We ran r²SCAN on AlN (P63mc) (wurtzite structure, in tension along [2-1-13], other stresses relaxed) and found that its length of the most stretched Al–N bond at 12.5% tensile strain is 1.995 angstrom, its length of the most stretched Al–N bond at 15% tensile strain is 2.021 angstrom, its length of the most stretched Al–N bond at 17.5% tensile strain is 2.049 angstrom, its length of the most stretched Al–N bond at 20% tensile strain is 2.080 angstrom, its length of the most stretched Al–N bond at 22.5% tensile strain is 2.115 angstrom and its length of the most stretched Al–N bond at 24.2% tensile strain is 2.141 angstrom.

We ran a collision-limit estimate on r²SCAN-D4//PBE0-D3(BJ) on the gas-phase reaction SiMe3(O2CH) → SiMe3 + O2CH (remark: not checked against measurements) and found that its log10 of the upper-bound first-order rate constant (s⁻¹) in the high-pressure limit at 200 °C is -32.6, its log10 of the upper-bound first-order rate constant (s⁻¹) in the high-pressure limit at 300 °C is -23.6 and its log10 of the upper-bound first-order rate constant (s⁻¹) in the high-pressure limit at 400 °C is -17.3.

When one NO molecule in amorphous carbon hydrogenated to 36 at.% H (model composition C96H54) (at one cell's lowest site, centred 1.66 Å from the nearest atom of the undisturbed glass, closest contact O to H 1.96 Å) is calculated with PBE0-D3(BJ) on r²SCAN+rVV10 geometries (remark: not checked against measurements; the glass is a bond-switching model; the search can miss sites where the gas takes an electron or reacts), the solution energy (relative to the free gas, negative if bound) is 0.18 eV.

When an O atom (bonded to 4 In; 3.89 Å from the defect) at an O vacancy (charge 0; the missing O was bonded to 3 In and 1 Ga; nearest metals In at 2.0 Å, In at 2.1 Å, In at 2.3 Å, Ga at 2.6 Å and In at 3.5 Å) in In-Ga-Zn oxide (amorphous, 5:1:3 metal atomic ratio) is calculated with r²SCAN (remark: such values missed their lab check; a learned potential made the glass; it may ionize in a larger cell), the NQCC C_Q for ¹⁷O is 2.37 MHz and the quadrupolar asymmetry parameter η_Q is 0.72.

When Cd substitutional at the Ga site of freestanding single-layer GaS is calculated with HSE06 (remark: such sites, shapes and spins missed their lab check), the net magnetic moment from spin at q = -1 is 0.0 Bohr magnetons, the shortest Cd–S interatomic distance at charge -1 is 2.55 angstrom and the Bader partial charge on the Cd atom, cell charge -1 is 0.58 e.

We ran PW6B95-D3(BJ)//ωB97X-D3(BJ) on Rh(CH2CHCH2)(CO)2 + HI → RhI(CO)2 + CH3CHCH2 (gas-phase protonolysis) (remark: the same calculation in ωB97M-V missed its lab check on activation energies) and found that its enthalpy of the singlet transition state for step 1 of 2 relative to the separated reactants at 298 K is 17.1 kJ/mol.

When the reaction [C2H5O]* + Hf(OtBu)4 → OtBu* + [C2H5O]Hf(OtBu)3 (Hf(OtBu)4 = tetrakis(tert-butoxo)hafnium) at a full inhibitor layer of ethanol (bound by EtOH → C2H5O* + ½ H2; 4.7 per nm²), less one molecule per cell, on Cu (111), bare (1.48 nm² cell, gas at 10 Pa) is calculated with transition-state theory on rev-vdW-DF2//r²SCAN+rVV10 (remark: not checked against measurements; from a constrained structure, not a true saddle; with estimated vibrations), the base-10 logarithm of the per-site net rate in s⁻¹ at 150 °C, assuming no competing reactions is -10.7, the base-10 logarithm of the per-site net rate in s⁻¹ at 250 °C, assuming no competing reactions is -9.5 and the base-10 logarithm of the per-site net rate in s⁻¹ at 350 °C, assuming no competing reactions is -8.7.

We ran r²SCAN-D4//ωB97X-D3(BJ) on electron-impact dissociative attachment of TaClBr gas forming TaCl and Br⁻ (remark: not checked against measurements; includes a large, rough spin-orbit shift; a ground state's spin is unsure) and found that its thermodynamic threshold energy at 0 K is 1.47 eV.